| formula | space group | functional | result |
|---|---|---|---|
| Bi$_3$In$_2$Na$_3$ | Cmcm, no. 63 | r2SCAN+rVV10 | cell volume per atom 31.2 A^3/atom |
| RbFeCl4 | Amm2 | r2SCAN+U+rVV10 | total magnetic moment per atom 0.00 μB/atom |
| BiZr$_3$ | Pm$\bar{3}$m, no. 221 | PBE | formation energy from the elements -0.20 eV atom⁻¹ |
| Sb$_4$Si$_3$S$_{12}$ | R3, no. 146 | r2SCAN | cell volume per atom 36.7 A^3/atom |